Simulation summary

[DFT (LDA)] K2Bi3Pb [#166] (remark: doubtful: it includes the strain energy of another functional's geometry): mixing energy relative to KBi2 and KPb2 in the Fd-3m structure = 3.784 meV/atom
[vdW-DF-cx] KBiPb [#74] (remark: doubtful: the cell and its end members may not have kept one structure): mixing energy relative to KBi2 and KPb2 in the Fd-3m structure = -6.893 meV/atom